DFT results

Q: What does r2SCAN+rVV10 give for Sn-substituted rutile TiO₂ (1 Sn_Ti per 8-f.u. cell) (film orientation: (001), biaxial strain: +2%, SG: P1) (remark: not checked against measurements)?
A: The strain energy with respect to the stress-free structure is 26.6 meV per formula unit and the mean of the two in-plane principal stresses (tension taken as positive) is 6.1 GPa.

Task: estimate the LDA result for rock-salt MgO ((111) film clamped to the lattice of NbN, space group R-3m) (remark: not checked against measurements).
Answer: strain energy with respect to the stress-free structure 95.5 meV per formula unit, mean of the two in-plane principal stresses (tension taken as positive) 16.5 GPa and in-plane biaxial strain (tensile positive) 4.72 %

Task: estimate the PBEsol result for LaAlO₃ with the perovskite structure (I4/mcm phase, (001) film, biaxial strain of -2%) (remark: not checked against measurements).
Answer: strain energy with respect to the stress-free structure 40.7 meV per formula unit and mean of the two in-plane principal stresses (tension taken as positive) -7.0 GPa

Task: estimate the LDA result for rutile-structured TiO₂ with 2 yttrium substituted for titanium and 1 missing oxygen atom per 8 formula units (lowest-energy configuration found, (101) film coherently strained to MoO₂, space group P1) (remark: not checked against measurements).
Answer: strain energy with respect to the stress-free structure 6.6 meV per formula unit, mean of the two in-plane principal stresses (tension taken as positive) 0.7 GPa, in-plane misfit strain from the basal lattice constant (tensile positive) 2.52 % and in-plane film strain due to the mismatch in c (positive if tensile) -11.03 %

Task: estimate the r2SCAN+rVV10 result for rutile TiO2 with 1 Ge for Ti in 8 formula units ((101) film clamped to the lattice of RuO2, space group P-1) (remark: not checked against measurements).
Answer: strain energy with respect to the stress-free structure 8.1 meV per formula unit, mean of the two in-plane principal stresses (tension taken as positive) -3.4 GPa, in-plane misfit strain from the basal lattice constant (tensile positive) -2.15 % and in-plane film strain due to the mismatch in c (positive if tensile) 5.48 %

Task: estimate the PBEsol result for anatase-phase TiO₂ in which silicon replaces 1 of the titanium atoms in 8 formula units ((101)-oriented film under -2% biaxial strain, space group Cm) (remark: not checked against measurements).
Answer: strain energy with respect to the stress-free structure 21.9 meV per formula unit and mean of the two in-plane principal stresses (tension taken as positive) -5.1 GPa

Q: What does r2SCAN+rVV10 give for r-TiO₂ (rutile phase) (film orientation: (101), biaxial strain: +3%, SG: P1) (remark: not checked against measurements)?
A: The strain energy with respect to the stress-free structure is 59.2 meV per formula unit and the mean of the two in-plane principal stresses (tension taken as positive) is 9.0 GPa.

Task: estimate the LDA result for rutile TiO2 with 1 Si for Ti in 8 formula units ((101) film clamped to the lattice of RuO2, space group P-1) (remark: not checked against measurements).
Answer: strain energy with respect to the stress-free structure 3.6 meV per formula unit, mean of the two in-plane principal stresses (tension taken as positive) -1.4 GPa, in-plane misfit strain from the basal lattice constant (tensile positive) -1.69 % and in-plane film strain due to the mismatch in c (positive if tensile) 6.31 %

Q: What does r2SCAN+rVV10 give for r-TiO₂ (rutile phase) ((111) epi layer, fully strained to MoO₂, sp. gr. C2/c) (remark: not checked against measurements)?
A: The strain energy with respect to the stress-free structure is 76.0 meV per formula unit, the mean of the two in-plane principal stresses (tension taken as positive) is 7.0 GPa, the in-plane misfit strain from the basal lattice constant (tensile positive) is 5.76 % and the in-plane film strain due to the mismatch in c (positive if tensile) is -5.76 %.

Q: What does LDA give for the Ca₂ZrO₄ member of the Ruddlesden-Popper homologous series ((001) thin film, +2% biaxial epitaxial strain, Pbca symmetry) (remark: not checked against measurements)?
A: The strain energy with respect to the stress-free structure is 68.4 meV per formula unit and the mean of the two in-plane principal stresses (tension taken as positive) is 4.8 GPa.

Q: What does r2SCAN+rVV10 give for rutile TiO2 with 2 Al for Ti and 1 O vacancy in 8 formula units (lowest arrangement found, (110) film at +2% biaxial strain, space group Cm) (remark: not checked against measurements)?
A: The strain energy with respect to the stress-free structure is 37.6 meV per formula unit and the mean of the two in-plane principal stresses (tension taken as positive) is 9.1 GPa.

Task: estimate the r2SCAN+rVV10 result for SrHfO₃ with the perovskite structure (orthorhombic Pnma film, (001) epitaxy, isotropic in-plane strain +3%) (remark: not checked against measurements).
Answer: strain energy with respect to the stress-free structure 126.0 meV per formula unit and mean of the two in-plane principal stresses (tension taken as positive) 9.9 GPa

Q: What does LDA give for Hf-substituted rutile TiO₂ (1 Hf_Ti per 8-f.u. cell) ((110) film coherently strained to IrO₂, space group Cm) (remark: not checked against measurements; functionals give different space groups; for one orientation of the dopants)?
A: The strain energy with respect to the stress-free structure is 132.4 meV per formula unit, the mean of the two in-plane principal stresses (tension taken as positive) is 4.2 GPa, the in-plane misfit strain from the basal lattice constant (tensile positive) is -3.20 % and the in-plane film strain due to the mismatch in c (positive if tensile) is 6.23 %.

Q: What does r2SCAN+rVV10 give for perovskite CaZrO3 ((110) film at +2% biaxial strain, space group Pnma) (remark: not checked against measurements)?
A: The strain energy with respect to the stress-free structure is 23.6 meV per formula unit and the mean of the two in-plane principal stresses (tension taken as positive) is 3.4 GPa.

Task: estimate the LDA result for Zr-substituted perovskite SrTiO₃ (1 Zr on Ti sites per 4 formula units) (film orientation: (110), biaxial strain: -2%, SG: P1) (remark: not checked against measurements; for one orientation of the dopants).
Answer: strain energy with respect to the stress-free structure 62.3 meV per formula unit and mean of the two in-plane principal stresses (tension taken as positive) -7.2 GPa

Task: estimate the r2SCAN+rVV10 result for SrTiO₃ with the perovskite structure ((111) film coherently strained to SrMoO₃, space group Cc) (remark: not checked against measurements; functionals give different space groups).
Answer: strain energy with respect to the stress-free structure 32.5 meV per formula unit, mean of the two in-plane principal stresses (tension taken as positive) 5.2 GPa and in-plane biaxial strain (tensile positive) 1.63 %

Q: What does PBEsol give for the Ba₃Ti₂O₇ member of the Ruddlesden-Popper homologous series ((001) film at +2% biaxial strain, space group Fmm2) (remark: not checked against measurements)?
A: The strain energy with respect to the stress-free structure is 64.1 meV per formula unit and the mean of the two in-plane principal stresses (tension taken as positive) is 2.8 GPa.

Task: estimate the r2SCAN+rVV10 result for KTaO₃ with the perovskite structure ((001) film at +2% biaxial strain, space group Amm2) (remark: not checked against measurements).
Answer: strain energy with respect to the stress-free structure 58.0 meV per formula unit and mean of the two in-plane principal stresses (tension taken as positive) 6.1 GPa

Q: What does LDA give for rock-salt MgO with 2 Be for Mg in 16 formula units (one quasi-random cell, (001) film clamped to the lattice of VN, space group P1) (remark: not checked against measurements)?
A: The strain energy with respect to the stress-free structure is 17.6 meV per formula unit, the mean of the two in-plane principal stresses (tension taken as positive) is -7.4 GPa and the in-plane biaxial strain (tensile positive) is -2.26 %.

Task: estimate the r2SCAN+rVV10 result for r-TiO₂ (rutile phase) ((100) film strained 50% of the way to the lattice of IrO2, space group Pnn2) (remark: not checked against measurements; functionals give different space groups).
Answer: strain energy with respect to the stress-free structure 43.3 meV per formula unit, mean of the two in-plane principal stresses (tension taken as positive) 5.4 GPa, in-plane misfit strain from the basal lattice constant (tensile positive) -1.20 % and in-plane film strain due to the mismatch in c (positive if tensile) 3.56 %

Task: estimate the PBEsol result for r-TiO₂ (rutile phase) ((101) epi layer, fully strained to RuO₂, sp. gr. P21/c) (remark: not checked against measurements).
Answer: strain energy with respect to the stress-free structure 17.3 meV per formula unit, mean of the two in-plane principal stresses (tension taken as positive) -5.4 GPa, in-plane misfit strain from the basal lattice constant (tensile positive) -2.77 % and in-plane film strain due to the mismatch in c (positive if tensile) 5.25 %

Q: What does PBEsol give for rutile TiO2 with 1 Zr for Ti in 8 formula units ((101) film clamped to the lattice of RuO2, space group P-1) (remark: not checked against measurements; for one orientation of the dopants)?
A: The strain energy with respect to the stress-free structure is 42.3 meV per formula unit, the mean of the two in-plane principal stresses (tension taken as positive) is -8.6 GPa, the in-plane misfit strain from the basal lattice constant (tensile positive) is -3.63 % and the in-plane film strain due to the mismatch in c (positive if tensile) is 3.79 %.

Task: estimate the PBEsol result for perovskite SrTiO3 ((001) film at +2% biaxial strain, space group Ima2) (remark: not checked against measurements).
Answer: strain energy with respect to the stress-free structure 29.1 meV per formula unit and mean of the two in-plane principal stresses (tension taken as positive) 3.9 GPa

Task: estimate the LDA result for rutile-structured TiO₂ with 2 aluminum substituted for titanium and 1 missing oxygen atom per 16 formula units (lowest arrangement found, (110) film strained 50% of the way to the lattice of MoO2, space group Cm) (remark: not checked against measurements; the rutile cell can't hold a distortion that may lower it; for one orientation of the dopants).
Answer: strain energy with respect to the stress-free structure 45.0 meV per formula unit, mean of the two in-plane principal stresses (tension taken as positive) 0.5 GPa, in-plane misfit strain from the basal lattice constant (tensile positive) 3.07 % and in-plane film strain due to the mismatch in c (positive if tensile) -2.65 %

Q: What does LDA give for a perovskite cell of 4 SrTiO₃ units with co-substitution of 1 Sr by La and 1 Ti by Al (lowest-energy arrangement considered, 0% biaxial epitaxial strain, (001) film, SG P1) (remark: not checked against measurements; for one orientation of the dopants)?
A: The strain energy with respect to the stress-free structure is 2.1 meV per formula unit and the mean of the two in-plane principal stresses (tension taken as positive) is 1.3 GPa.

Task: estimate the LDA result for SrSnO₃ with the perovskite structure (P21/c phase, (111) film, biaxial strain of -2%) (remark: not checked against measurements).
Answer: strain energy with respect to the stress-free structure 47.4 meV per formula unit and mean of the two in-plane principal stresses (tension taken as positive) -6.3 GPa

Q: What does LDA give for perovskite SrTiO3 with 4 Ba for Sr in 8 formula units (one quasi-random cell, (001) film at +3% biaxial strain, space group Ama2) (remark: not checked against measurements; for one orientation of the dopants)?
A: The strain energy with respect to the stress-free structure is 71.7 meV per formula unit and the mean of the two in-plane principal stresses (tension taken as positive) is 5.7 GPa.

Q: What does LDA give for rutile-structured TiO₂ with 2 aluminum substituted for titanium and 1 missing oxygen atom per 8 formula units (lowest arrangement found, (110) film strained 50% of the way to the lattice of MoO2, space group Cm) (remark: not checked against measurements)?
A: The strain energy with respect to the stress-free structure is 49.8 meV per formula unit, the mean of the two in-plane principal stresses (tension taken as positive) is 1.1 GPa, the in-plane misfit strain from the basal lattice constant (tensile positive) is 3.45 % and the in-plane film strain due to the mismatch in c (positive if tensile) is -2.89 %.

Q: What does LDA give for perovskite PbTiO3 ((001) film at -1% biaxial strain, space group P4mm) (remark: not checked against measurements; functionals give different space groups)?
A: The strain energy with respect to the stress-free structure is 3.7 meV per formula unit and the mean of the two in-plane principal stresses (tension taken as positive) is 1.5 GPa.

Q: What does PBEsol give for perovskite SrTiO3 with 4 Ca for Sr in 8 formula units (one quasi-random cell, (001) film clamped to the lattice of SrMoO3, space group Pm) (remark: not checked against measurements; the perovskite cell's tilts and polarity may come from its cation order; for one orientation of the dopants)?
A: The strain energy with respect to the stress-free structure is 31.8 meV per formula unit.

Q: What does LDA give for Ba-substituted perovskite SrTiO₃ (3 Ba on Sr sites per 4 formula units) (lowest arrangement found, (001) film at 0% biaxial strain, space group Pm) (remark: not checked against measurements; for one orientation of the dopants)?
A: The strain energy with respect to the stress-free structure is 0.0 meV per formula unit and the mean of the two in-plane principal stresses (tension taken as positive) is -0.1 GPa.

Task: estimate the PBEsol result for the Sr₃Ti₂O₇ member of the Ruddlesden-Popper homologous series ((001) epi layer, fully strained to SrRuO₃, sp. gr. I4/mmm) (remark: not checked against measurements).
Answer: strain energy with respect to the stress-free structure 3.7 meV per formula unit, mean of the two in-plane principal stresses (tension taken as positive) 1.1 GPa and in-plane biaxial strain (tensile positive) 0.35 %